Simulation summary

formula, space group, system, theory, remark, specific surface energy [J/m^2]
NbNi3, R-3m, "(0001) surface, 19.2 Å film", HSE, doubtful: it includes the strain energy of another functional's geometry, 2.29
MnRhP, "Pnma, No. 62", "(001) surface, slab thickness = 10.5 Å", HSE, doubtful: it includes the strain energy of another functional's geometry, 1.40